Compound; Case; Functional; Remark; Result
wurtzite GaN with Lu on 33.3% of the cation sites; (0001) film at 0% biaxial strain, one quasi-random Ga32Lu16N48 cell, single domain; r2SCAN+rVV10; not checked against measurements; "piezoelectric tensor component e33 1.75 C/m²; piezoelectric tensor component e31 -0.58 C/m²; piezoelectric tensor component e15 -0.29 C/m²; e31,f piezoelectric coefficient of a substrate-clamped film -1.53 C/m²"
Ba,Ta-codoped polar orthorhombic ZrO2 (Pca2₁) with 3.12% Ba and 6.25% Ta on the cation sites; stress-free, one quasi-random Zr29Ta2BaO64 cell, single domain, axis 1 the long one and 3 along the polarization as counted from fluorite; DFT-HSE06; not checked against measurements; "piezoelectric tensor component e33 -1.57 C/m²; piezoelectric tensor component e31 -2.54 C/m²; piezoelectric tensor component e32 -1.86 C/m²; piezoelectric tensor component e15 -0.32 C/m²; piezoelectric tensor component e24 0.73 C/m²"
Y-doped wurtzite AlN with Y on 41.7% of cation sites; stress-free, one quasi-random Al28Y20N48 cell, single domain; DFT (LDA); not checked against measurements; "piezoelectric tensor component e33 2.50 C/m²; piezoelectric tensor component e31 -0.83 C/m²; piezoelectric tensor component e15 -0.42 C/m²; e31,f piezoelectric coefficient of a substrate-clamped film -2.53 C/m²"
beryllium- and zirconium-codoped wurtzite AlN, with 12.5% and 12.5% of cation sites occupied, respectively; stress-free, one quasi-random Al36Be6Zr6N48 cell, single domain; DFT-PBEsol; "not checked against measurements; linear only in small strains; functionals disagree widely"; piezoelectric tensor component e33 2.42 C/m²
calcium- and silicon-codoped wurtzite AlN, with 16.7% and 16.7% of cation sites occupied, respectively; (0001) film at -3% biaxial strain, one quasi-random Al32Ca8Si8N48 cell, single domain; DFT (LDA); "not checked against measurements; functionals disagree widely"; piezoelectric tensor component e33 0.78 C/m²
Y–Ti co-doped polar o-phase ZrO2 (Pca2_1) with Y on 12.5% and Ti on 6.25% of cation sites, compensated by vacancies on 3.12% of O sites; stress-free, one quasi-random Zr26Y4Ti2O62 cell, single domain, axis 1 the long one and 3 along the polarization as counted from fluorite; r2SCAN+rVV10; "not checked against measurements; the polar phase is strongly distorted"; "piezoelectric tensor component e33 -0.60 C/m²; piezoelectric tensor component e31 -0.46 C/m²; piezoelectric tensor component e32 -0.64 C/m²; piezoelectric tensor component e15 0.02 C/m²; piezoelectric tensor component e24 0.82 C/m²"
polar orthorhombic (space group No. 29) ZrO2 with Sn on 6.25% of cation sites and uncompensated V_O on 3.12% of the O sublattice; stress-free, one quasi-random Zr30Sn2O62 cell, single domain, axis 1 the long one and 3 along the polarization as counted from fluorite; DFT-PBEsol; not checked against measurements; "piezoelectric tensor component e33 -1.29 C/m²; piezoelectric tensor component e31 -1.64 C/m²; piezoelectric tensor component e32 -1.96 C/m²; piezoelectric tensor component e15 -0.32 C/m²; piezoelectric tensor component e24 0.73 C/m²"
boron- and yttrium-codoped wurtzite AlN, with 8.33% and 8.33% of cation sites occupied, respectively; stress-free, one quasi-random Al40B4Y4N48 cell, single domain; DFT-PBEsol; not checked against measurements; "piezoelectric tensor component e33 1.84 C/m²; piezoelectric tensor component e31 -0.29 C/m²; piezoelectric tensor component e15 -0.30 C/m²; e31,f piezoelectric coefficient of a substrate-clamped film -0.98 C/m²"
wurtzite GaN with Sc on 41.7% of the cation sites; (0001) film at +2% biaxial strain, one quasi-random Ga28Sc20N48 cell, single domain; r2SCAN+rVV10; not checked against measurements; "piezoelectric tensor component e33 2.90 C/m²; piezoelectric tensor component e31 -0.52 C/m²; piezoelectric tensor component e15 -0.13 C/m²; e31,f piezoelectric coefficient of a substrate-clamped film -2.85 C/m²"
Y-doped wurtzite Al0.75Sc0.25N with Y on 16.7% of cation sites; (0001) film at -3% biaxial strain, one quasi-random Al28Sc12Y8N48 cell, single domain; DFT-r2SCAN; not checked against measurements; "piezoelectric tensor component e33 1.64 C/m²; piezoelectric tensor component e31 -0.78 C/m²; piezoelectric tensor component e15 -0.56 C/m²; e31,f piezoelectric coefficient of a substrate-clamped film -1.64 C/m²"
Hf0.5Zr0.5O2:La (Pca2₁, 6.25% cation-site substitution, 1.56% of O sites vacant for charge balance); (111) film at 0% biaxial strain, one quasi-random Hf15Zr15La2O63 cell, single domain, axis 1 the long one and 3 along the polarization as counted from fluorite; DFT-r2SCAN; not checked against measurements; "piezoelectric tensor component e33 -1.33 C/m²; piezoelectric tensor component e31 -1.84 C/m²; piezoelectric tensor component e32 -1.70 C/m²; piezoelectric tensor component e15 -0.38 C/m²; piezoelectric tensor component e24 0.61 C/m²"
Gd-doped wurtzite GaN with Gd on 33.3% of cation sites; (0001) film at -1% biaxial strain, one quasi-random Ga32Gd16N48 cell, single domain; r2SCAN+rVV10; not checked against measurements; "piezoelectric tensor component e33 1.32 C/m²; piezoelectric tensor component e31 -0.73 C/m²; piezoelectric tensor component e15 -0.48 C/m²; e31,f piezoelectric coefficient of a substrate-clamped film -1.40 C/m²"